At the PBEsol level, Gd-doped polar orthorhombic Hf0.75Zr0.25O2 (Pca2₁) with Gd on 12.5% of cation sites and charge-compensating vacancies on 3.12% of O sites (stress-free, one quasi-random Hf21Zr7Gd4O62 cell, single domain, axis 1 the long one and 3 along the polarization as counted from fluorite) (remark: not checked against measurements) shows a stiffness tensor element c44 of 72 GPa, a stiffness tensor element c55 of 57 GPa and a stiffness tensor element c66 of 96 GPa.

According to PBEsol, Pca2_1 HfO2:(La,Si) with 12.5% La and 6.25% Si on the cation sublattice and 3.12% charge-compensating V_O on the O sublattice (stress-free, one quasi-random Hf26La4Si2O62 cell, single domain, axis 1 the long one and 3 along the polarization as counted from fluorite) (remark: not checked against measurements) has a stiffness tensor element c44 of 43 GPa, a stiffness tensor element c55 of 46 GPa and a stiffness tensor element c66 of 81 GPa.

At the r²SCAN+rVV10 level, Sn-doped polar orthorhombic HfO2 (Pca2₁) with Sn on 6.25% of cation sites ((001) film at 0% biaxial strain, one quasi-random Hf30Sn2O64 cell, single domain, axis 1 the long one and 3 along the polarization as counted from fluorite) (remark: not checked against measurements) shows a stiffness tensor element c44 of 98 GPa, a stiffness tensor element c55 of 93 GPa and a stiffness tensor element c66 of 139 GPa.

According to HSE06, polar orthorhombic (Pca21) ZrO2 with Y on 6.25% of the cation sites and W on 3.12% of the cation sites (stress-free, one quasi-random Zr29Y2WO64 cell, single domain, axis 1 the long one and 3 along the polarization as counted from fluorite) (remark: not checked against measurements) has a stiffness tensor element c44 of 86 GPa, a stiffness tensor element c55 of 74 GPa and a stiffness tensor element c66 of 114 GPa.

At the r²SCAN+rVV10 level, polar orthorhombic (Pca21) HfO2 with Sc on 9.38% of the cation sites and V on 9.38% of the cation sites (stress-free, one quasi-random Hf26Sc3V3O64 cell, single domain, axis 1 the long one and 3 along the polarization as counted from fluorite) (remark: not checked against measurements) shows a stiffness tensor element c44 of 79 GPa, a stiffness tensor element c55 of 34 GPa and a stiffness tensor element c66 of 88 GPa.

At the HSE06 level, polar orthorhombic (Pca21) Hf0.5Zr0.5O2 with Sc on 6.25% of the cation sites and Cl on 3.12% of the anion sites (stress-free, one quasi-random Hf15Zr15Sc2O62Cl2 cell, single domain, axis 1 the long one and 3 along the polarization as counted from fluorite) (remark: not checked against measurements) shows a stiffness tensor element c44 of 87 GPa, a stiffness tensor element c55 of 78 GPa and a stiffness tensor element c66 of 116 GPa.

According to HSE06, Al/H co-substituted polar orthorhombic Hf0.5Zr0.5O2, Al at 6.25% of the cation sublattice and H at 3.12% of the anion sublattice (stress-free, one quasi-random Hf15Zr15Al2O62H2 cell, single domain, axis 1 the long one and 3 along the polarization as counted from fluorite) (remark: not checked against measurements) has a stiffness tensor element c44 of 87 GPa, a stiffness tensor element c55 of 68 GPa and a stiffness tensor element c66 of 109 GPa.

According to r2SCAN, Al-doped polar orthorhombic Hf0.75Zr0.25O2 (Pca2₁) with Al on 6.25% of cation sites and charge-compensating vacancies on 1.56% of O sites (stress-free, one quasi-random Hf23Zr7Al2O63 cell, single domain, axis 1 the long one and 3 along the polarization as counted from fluorite) (remark: not checked against measurements) has a stiffness tensor element c44 of 75 GPa, a stiffness tensor element c55 of 60 GPa and a stiffness tensor element c66 of 99 GPa.

At the r²SCAN+rVV10 level, Sn-doped polar orthorhombic ZrO2 (Pca2₁) with Sn on 6.25% of cation sites ((111) film at -2% biaxial strain, one quasi-random Zr30Sn2O64 cell, single domain, axis 1 the long one and 3 along the polarization as counted from fluorite) (remark: not checked against measurements) shows a stiffness tensor element c44 of 91 GPa, a stiffness tensor element c55 of 97 GPa and a stiffness tensor element c66 of 136 GPa.